r2SCAN gives WAl2C3 in Cmc21 a volume of 12.4 Å³ per atom.